DFT results

Calculations on Zn on a lattice site next to a Cu interstitial in Si (silicon) (charge +1, spin 1, about C3v symmetry, nucleus: Zn with 4 Si at 2.27 to 2.56 Å and 1 Cu at 2.34 Å, part of the defect, 2.55 Å from the atom with the most spin) with HSE (remark: the ground state is unsure; probably depends on the cell's size; rough, as it's sensitive to the k-mesh; the isotropic part lacks core polarization) yield a principal component of A(⁶⁷Zn) with the smallest absolute value of -4.68 MHz, a ⁶⁷Zn principal hyperfine coupling constant (intermediate in magnitude) of -4.68 MHz and a zinc-67 hyperfine interaction along the principal axis of strongest coupling of -15.6 MHz. Calculations on a Ga atom (neighbours O at 1.84, 1.87, 1.87 and 1.89 Å; nearest metal Ga at 3.09 Å; 4.93 Å from the defect) at an O vacancy holding one H (charge 0; as H on metal; the missing O was bonded to 3 Ga; nearest metals Ga at 1.9 Å, Ga at 2.0 Å, Ga at 3.0 Å, Ga at 3.0 Å and Ga at 3.0 Å) in amorphous Ga2O3 (a-Ga2O3) with HSE06 on r2SCAN geometries (remark: not checked against measurements; a learned potential made the glass; this method's Ga and In couplings were 30 to 70% too small in two measured radicals; the isotropic part lacks core polarization; this form is never the stable one in HSE06) yield a Fermi contact term of the ⁶⁹Ga nucleus of 154 MHz, a smallest-magnitude principal component of the ⁶⁹Ga HFC tensor of 150 MHz, a ⁶⁹Ga hyperfine principal value (intermediate in magnitude) of 150 MHz and a largest-magnitude principal value of the ⁶⁹Ga hyperfine tensor of 162 MHz. With rev-vdW-DF2 on r2SCAN+rVV10 geometries, we obtain for single Pd atom on freestanding 1T-PtSe2 monolayer with two Se vacancies at nearest sites on opposite faces (remark: the same calculation in r2SCAN+rVV10 missed its lab check) an adsorption energy at the most stable site, relative to the isolated atom (positive = bound) of 4.26 eV, an energy at the penetration transition state, referenced to the free atom of -2.42 eV, a ΔE at the most stable site, relative to an adatom on the defect-free sheet of -1.82 eV and a transition-state energy for passing through the sheet, relative to an adatom on the pristine sheet of 0.02 eV. With ωB97M-V/SMD//B3LYP-D4, we obtain for the aqueous cleavage of the Si-H bond of Si(BH3⁻)(SiH3)(OH)-H (a cluster model of silicon with boron) by HF (extra explicit waters: 3, etchant: 1 M, mechanism: associative) (remark: this method missed its lab check) a reactant-complex free energy at 25 °C, referenced to the free reactants of 21.8 kJ mol⁻¹, a relative Gibbs energy of TS1 (Si-F bond forming and H transfer, 25 °C, separated reactants taken as zero) of 89.8 kJ mol⁻¹, a free energy of the adduct intermediate relative to the isolated reactants at 25 °C of 85.8 kJ mol⁻¹, a relative Gibbs free energy of transition state 2 at 25 °C (Si–H bond cleavage plus 3 H transfers, separated reactants = 0) of 109.4 kJ mol⁻¹ and a relative Gibbs energy of the post-reaction complex (25 °C, separated reactants as zero) of -81.0 kJ mol⁻¹. With HSE06-D3(BJ)//r2SCAN+rVV10, we obtain for the reaction O-Ru(C5H5)* + H2O + H2O → O-Ru(OH)* + CpH + H2O (co-reactant's ligand exchange; following O-H* + RuCp2 → O-Ru(C5H5)* + CpH; the grafted Ru is bonded to one O and one OH of the surface) on hydroxylated α-cristobalite SiO2(101) with 4.9 single silanols per nm² (lateral cell area of 1.63 nm²) (remark: not checked against measurements) a co-adsorption energy of the two molecules in the initial state, with negative values meaning binding of -1.57 eV, a reaction energy from separated reactants to separated products of 2.57 eV and a ΔE_rxn from the separated reactants to the separated products, at the most favourable site found of 2.18 eV. Calculations on wurtzite-structure AlN containing 12.5 at.% magnesium and 12.5 at.% titanium relative to total cations (zero external stress, single Al36Mg6Ti6N48 SQS cell, lowest-lying free (unconstrained) switching path found, 48-f.u. cell) with r2SCAN+rVV10 yield a transition-state cell volume normalised by the number of cation sites of 21.98 Å3, a c/a at the transition state of 1.573 and a calculated energy band gap (at the transition state) of 1.91 eV. Calculations on the reaction O-H* + MoOF4 → O-MoOF3* + HF at a full inhibitor layer of (dimethylamino)trimethylsilane (bound by SiMe3(NMe2) + H* → SiC3H9* + C2H7N; 2.7 per nm²), less one molecule per cell, on amorphous Al2O3 with 7.2 OH per 100 Å² of surface (surface cell area 1.11 nm², p = 10 Pa) with transition-state theory on rev-vdW-DF2//r2SCAN+rVV10 (remark: not checked against measurements; one patch of a glass that a learned potential made; the slab has a lower form; with estimated vibrations) yield an Arrhenius activation energy referenced to the adsorbed state at 400 °C of 0.66 eV, a base-10 logarithm of the unimolecular rate constant from the adsorbed state in s⁻¹ at 400 °C of 8.3, a log k_b (base 10, backward reaction, s⁻¹) at 400 °C of 3.3, an activation energy from the local Arrhenius slope for gaseous product desorption at 400 °C of 0.83 eV, a log10 of the desorption rate constant of the gaseous product in s⁻¹ at 400 °C of 8.0 and a log10 of the reaction probability per surface collision at 400 °C of -0.5. With r2SCAN+rVV10//rev-vdW-DF2, we obtain for conversion of the ring species cyclo[CH2CH2CH2CHCH]* to cyclo[CH2CH2CHCHCH]* with release of H* onto Rh(111) (remark: not checked against measurements; the slab's lower magnetic state isn't used) a reaction energy E_rxn, non-interacting separate adsorbates of -0.37 eV. With PBEsol (partly with r2SCAN force constants) + T-matrix and Boltzmann transport, we obtain for a Li interstitial in monoclinic hafnium oxide in No. 14 (N_defect = 1e20 cm^-3, charge state +1, free-carrier scattering omitted) (remark: the same calculation in r2SCAN missed its lab check on dopants that give free carriers; the defect's scattering is probably a little low; the host's anharmonic force constants fit less well than usual) an average inverse relaxation time for phonon-defect scattering at 1.5 THz (force-constant change ΔK only) of 0.93 ns⁻¹, an average inverse relaxation time for phonon-defect scattering at 2 THz (force-constant change ΔK only) of 3.0 ns⁻¹, an average inverse relaxation time for phonon-defect scattering at 3 THz (force-constant change ΔK only) of 25 ns⁻¹, an average inverse relaxation time for phonon-defect scattering at 4 THz (force-constant change ΔK only) of 33 ns⁻¹, an average inverse relaxation time for phonon-defect scattering at 6 THz (force-constant change ΔK only) of 58 ns⁻¹ and an average inverse relaxation time for phonon-defect scattering at 8 THz (force-constant change ΔK only) of 73 ns⁻¹. Calculations on Y on W's site in 2H-WS2 in P63/mmc with DD-RSH-CAM (remark: this method missed its lab check) yield a most positive stable charge of 0.00 e. Calculations on an O vacancy near the interface of amorphous Al2O3 on amorphous InGaZnO4 (0.7 Å into the amorphous InGaZnO4 from interface 2, at a site bonded to 1 Al + 1 Ga + 1 In) with HSE (remark: one site in one model; one charge is only metastable; not converged with the cell's size; a lower structure may be missing; this method missed its lab check; includes rebonding) yield a charge transition level above the a-InGaZnO4 VBM for +1 → +2, at the fixed geometry of the initial charge state of 0.58 eV, an energy gained by relaxing the defect in charge state +2 from the geometry of charge state +1 of 3.60 eV and a ΔQ (+2/+1) of 17.4 amu^½ Å. Calculations on the gas-phase ligand exchange Nb((CH3)3CN)(N(CH3)2)3 + AlCl3 → Nb((CH3)3CN)(N(CH3)2)2Cl + Al(N(CH3)2)Cl2 with r2SCAN-D4//ωB97X-D3(BJ) (remark: not checked against measurements) yield a 298 K reaction enthalpy of -49.4 kJ mol⁻¹. With r²SCAN, we obtain for Y on Al's site next to a vacancy of Al in wurtzite AlN in P63mc (in its lowest form at each charge) (remark: not checked against measurements) a lowest principal elastic dipole moment at charge -1 and E_F = E_v (positive sign: defect expands the lattice) of 1.1 eV, a second-largest principal value of the elastic dipole tensor P_ij at q = -1 with the Fermi level at the valence band edge (positive sign for expansion) of 27.2 eV and a P_max(q = -1, E_F = E_VBM), largest eigenvalue of the elastic dipole tensor (positive = expansion) of 31.6 eV. Calculations on a surface Ti atom (bonded to 3 O, and to 2 F and N of the adsorbate; 0.9 Å above the adsorbate-free surface's top heavy atom) beside reacted NF3 (split into F2N (on Ti) and F (on Ti)) on TiN(111), with a full layer of O in the places of the next N, and H on one O in three (coverage 1.08 per nm²) with r2SCAN ΔSCF on r2SCAN+rVV10 geometries (remark: its lab check passed, but had no case like this; an idealized termination; other products may be lower) yield an E_B(Ti 2p3/2) − E_B(substrate Ti 2p3/2) of 1.48 eV, an initial-state Ti 2p3/2 chemical shift referenced to the substrate signal of 1.56 eV and a screening component of the substrate-referenced titanium 2p3/2 binding-energy shift of -0.08 eV. Calculations on a C atom (bonded to 3 H and C) of intact adsorbed acetic acid on uncovered (100) face of Si0.5Ge0.5, reconstructed into asymmetric dimers with primitive (2×2) periodicity (adsorbed at an areal density of 0.82/nm²) with r2SCAN ΔSCF on r2SCAN+rVV10 geometries (remark: not checked against measurements; one random arrangement of the alloy) yield an initial-state C 1s CLS vs. C with 3 H and one C as nearest neighbors in AcOH vapor of 1.50 eV. With r2SCAN-D4/SMD//B3LYP-D4 with no outer waters, we obtain for the aqueous equilibrium [Ag(CN)2]⁻ + CN⁻ ⇌ [Ag(CN)3]²⁻ (ligand, in any protonation state: cyanide) (remark: the same calculation in ωB97M-V/SMD missed its lab check; the method's mean absolute error on like measurements is 8.8 log units) a log10 of the stability constant at 25 °C of 1.7.